{"compound": "ordered Al0.5In0.5N (110) surface", "space_group": "P4/mmm", "system": "slab thickness = 4.4 Å", "method": "PBEsol", "mean distance to the nearest neighbour [Å]": 2.065, "distance between the film's outermost nuclei [Å]": 2.429, "shortest distance between two atoms [Å]": 1.927}